the study of adsorption in HSE06+D4 (starting from r²SCAN's structures) gives the (100) surface of K2CuP (Cmcm) (remark: at this coverage) a HSE06-D4 E_ad of H of -0.03 eV. r²SCAN+rVV10 gives Ag3CdSi2AsSe5 (P1) (no spin) a ρ of 5.42 g/cm³ and an atomization energy per atom of 3.39 eV per atom. HSE predicts that ullmannite-type PdSbS has a theoretical band gap of 0.00 eV. r²SCAN+rVV10 predicts that Hg4CdTe4Se (I-4) has a bulk modulus B of 45 GPa. r²SCAN gives Hf₄Ru₁₂C₃ (P4/mmm, No. 123) a volume of 13.8 Å^3/atom. r²SCAN+rVV10 predicts that Rb₂SiF₆ (Fm-3m, No. 225) has a modulus of rigidity of 10 GPa and a modulus of elasticity in tension of 27 GPa. r²SCAN gives a (0001)-oriented surface of Ba₂Pd₁₂Ge₇ (P-6, No. 174) a surface energy σ of 1.02 J/m2. r²SCAN+rVV10 predicts that interstitial silver (Agᵢ) in BaB₂S₄ (Cc, No. 9) has an Ag–host binding energy for a single guest atom of -2.19 eV, a partial atomic volume of a single added Ag atom of 18.1 Å³ and a change in total magnetic moment of the cell on adding one Ag atom of 1 μB.